DFT-r2SCAN gives GdVRu4Si3 in P4/nmm a volume per atom of 15.0 Å^3/atom.